hexagonal Al1 Au1 Nb1 [P63/mmc, #194] / HSE12 / compression modulus: 176 GPa
rhombohedral Cd3 Mg1 Pd6 Si2 [R3m, #160] / PET-MAD-S 1.6 (machine-learned potential) / compression modulus: 125 GPa
orthorhombic Al3 As2 B1 P2 [Fmm2, #42] / HISS / compression modulus: 102 GPa
tetragonal Au2 Cd3 Ir1 [P4/mmm, #123] / DFT (PBEsol) (remark: doubtful: it relaxed to a cell whose proportions differ from the given one's by over 8%) / compression modulus: 137 GPa
Mg3Sc3Pt2 [P-62m] / PET-OMat-S (machine-learned potential) / compression modulus: 77 GPa
trigonal Mo1 N6 Zr5 [P-3m1, #164] / PET-OMAD-S (machine-learned potential) / compression modulus: 255 GPa
tetragonal Al1 Ba1 O1 Sr2 [P4/mmm, #123] / SOGGA / compression modulus: 41 GPa
CsKCaH4 [I4mm] / DFT (PBEsol) / compression modulus: 18 GPa
trigonal Pb3 S1 Se2 [P-3m1, #164] / PET-OMAD-S (machine-learned potential) / compression modulus: 49 GPa
Mg5HgO6 [C2/m] / SevenNet-l3i5 (machine-learned potential) / compression modulus: 148 GPa
rhombohedral Ge1 Mo3 Sn1 W3 [R3, #146] / DFT (PBEsol) / compression modulus: 257 GPa
hexagonal Sn5 Sr1 [P6/mmm, #191] / MACE-MPA-0 (machine-learned potential) / compression modulus: 37 GPa
tetragonal B1 Na2 O4 Sc1 [I-4, #82] / DFT (PBEsol) / compression modulus: 82 GPa
monoclinic Mo2 S8 Ti1 Zr1 [Cm, #8] / HSE06+D3(BJ) / compression modulus: 59 GPa
tetragonal Co1 Ir1 Si2 Sr1 [I-4m2, #119] / PET-OMat-S (machine-learned potential) / compression modulus: 87 GPa
orthorhombic Ca4 N1 P1 Te1 [Cmcm, #63] / PET-OMAD-S (machine-learned potential) / compression modulus: 54 GPa
tetragonal Rh2 Ta1 Zn1 [P4/mmm, #123] / hybrid DFT (HSE06) / compression modulus: 190 GPa
cubic Al1 Ir1 V6 [Pm-3, #200] / PET-OMat-S (machine-learned potential) / compression modulus: 185 GPa
MgZn3O4 [P-43m] / DFT (PBEsol) / compression modulus: 139 GPa
trigonal C3 Si2 Ti1 [P3m1, #156] / MACE-MPA-0 (machine-learned potential) / compression modulus: 180 GPa
TaCuZn2 [P4/mmm] / DFT (PBEsol) / compression modulus: 155 GPa
monoclinic Bi1 P1 S3 Sb1 Sc6 [C2, #5] / DFT (PBEsol) / compression modulus: 87 GPa
orthorhombic Ca1 Mg1 P1 Sb1 Sr1 [Cmc21, #36] / PET-OMAD-S (machine-learned potential) / compression modulus: 40 GPa
trigonal Ca1 O6 Pb1 W1 [P312, #149] / PET-MAD-S 1.6 (machine-learned potential) / compression modulus: 99 GPa
tetragonal Cu1 F5 Fr2 [P4/mmm, #123] / hybrid DFT (HSE06) / compression modulus: 24 GPa
orthorhombic Au1 Cs1 Se2 Zn1 [Cmme, #67] / MACE-MPA-0 (machine-learned potential) / compression modulus: 17 GPa
Ga2IBr [C2/m] / PET-OMat-S+D3(BJ) (machine-learned potential) / compression modulus: 14 GPa
Pd2Au2Zn [I4/mmm] / DFT (PBEsol) / compression modulus: 177 GPa
Mg2CoPtCu4 [I4/mmm] / DFT (PBEsol) (remark: not the ground state) / compression modulus: 138 GPa
Ba2SrPbS4 [P2/m] / PET-MAD-S 1.6 (machine-learned potential) / compression modulus: 49 GPa
Ag2ZnSn [Cmmm] / DFT (PBEsol) / compression modulus: 87 GPa
orthorhombic Ag1 As2 Cu1 Ga4 S4 [C222, #21] / PET-MAD-S 1.6 (machine-learned potential) / compression modulus: 67 GPa